According to HSE06 + spin-orbit coupling, electrons in Ag3PSe4 (I-42m) has a Seebeck coefficient at 900 K and a carrier concentration of 1e+18 cm⁻³ of -406 uV/K, a Seebeck coefficient at 900 K and a carrier concentration of 1e+19 cm⁻³ of -221 uV/K and a Seebeck coefficient at 900 K and a carrier concentration of 1e+20 cm⁻³ of -105 uV/K.

According to r²SCAN + spin-orbit coupling, CB electrons in Ba<sub>2</sub>LaAg<sub>5</sub>S<sub>6</sub> (C2/m, #12) has a Seebeck coefficient at 900 K and a carrier concentration of 1e+18 cm⁻³ of -608 uV/K, a Seebeck coefficient at 900 K and a carrier concentration of 1e+19 cm⁻³ of -410 uV/K, a Seebeck coefficient at 900 K and a carrier concentration of 1e+20 cm⁻³ of -216 uV/K and a Seebeck coefficient at 900 K and a carrier concentration of 1e+21 cm⁻³ of -57 uV/K.

According to HSE06 + spin-orbit coupling, holes in the valence band of C2H4AgN5O5 (Cc, no. 9) (remark: The holes are so heavy that they may hop rather than move in bands, which the calculation assumes) has a Seebeck coefficient at 900 K and a carrier concentration of 1e+18 cm⁻³ of 819 uV/K, a Seebeck coefficient at 900 K and a carrier concentration of 1e+19 cm⁻³ of 620 uV/K, a Seebeck coefficient at 900 K and a carrier concentration of 1e+20 cm⁻³ of 422 uV/K and a Seebeck coefficient at 900 K and a carrier concentration of 1e+21 cm⁻³ of 222 uV/K.

According to HSE06 + spin-orbit coupling, holes in Mg2Pt3O8 (C2/m) has a Seebeck coefficient at 900 K and a carrier concentration of 1e+18 cm⁻³ of 786 uV/K, a Seebeck coefficient at 900 K and a carrier concentration of 1e+19 cm⁻³ of 588 uV/K, a Seebeck coefficient at 900 K and a carrier concentration of 1e+20 cm⁻³ of 390 uV/K and a Seebeck coefficient at 900 K and a carrier concentration of 1e+21 cm⁻³ of 199 uV/K.

According to HSE06 + spin-orbit coupling, p-type conduction in yttrium oxyorthogermanate (Y<sub>2</sub>GeO<sub>5</sub>) (C2/c, #15) has a Seebeck coefficient at 900 K and a carrier concentration of 1e+18 cm⁻³ of 762 uV/K, a Seebeck coefficient at 900 K and a carrier concentration of 1e+19 cm⁻³ of 563 uV/K, a Seebeck coefficient at 900 K and a carrier concentration of 1e+20 cm⁻³ of 364 uV/K and a Seebeck coefficient at 900 K and a carrier concentration of 1e+21 cm⁻³ of 161 uV/K.

According to HSE06 + spin-orbit coupling, p-type conduction in swedenborgite (NaBe<sub>4</sub>SbO<sub>7</sub>) has a Seebeck coefficient at 900 K and a carrier concentration of 1e+18 cm⁻³ of 855 uV/K, a Seebeck coefficient at 900 K and a carrier concentration of 1e+19 cm⁻³ of 657 uV/K, a Seebeck coefficient at 900 K and a carrier concentration of 1e+20 cm⁻³ of 459 uV/K and a Seebeck coefficient at 900 K and a carrier concentration of 1e+21 cm⁻³ of 261 uV/K.

At the HSE06 + spin-orbit coupling level, CB electrons in K<sub>3</sub>BP<sub>2</sub> (C2/c, #15) shows a Seebeck coefficient at 900 K and a carrier concentration of 1e+18 cm⁻³ of -690 uV/K, a Seebeck coefficient at 900 K and a carrier concentration of 1e+19 cm⁻³ of -492 uV/K, a Seebeck coefficient at 900 K and a carrier concentration of 1e+20 cm⁻³ of -296 uV/K and a Seebeck coefficient at 900 K and a carrier concentration of 1e+21 cm⁻³ of -110 uV/K.

At the r²SCAN + spin-orbit coupling level, p-type conduction in corundum-type Mg<sub>4</sub>Ta<sub>2</sub>O<sub>9</sub> shows a Seebeck coefficient at 900 K and a carrier concentration of 1e+18 cm⁻³ of 835 uV/K, a Seebeck coefficient at 900 K and a carrier concentration of 1e+19 cm⁻³ of 637 uV/K, a Seebeck coefficient at 900 K and a carrier concentration of 1e+20 cm⁻³ of 438 uV/K and a Seebeck coefficient at 900 K and a carrier concentration of 1e+21 cm⁻³ of 240 uV/K.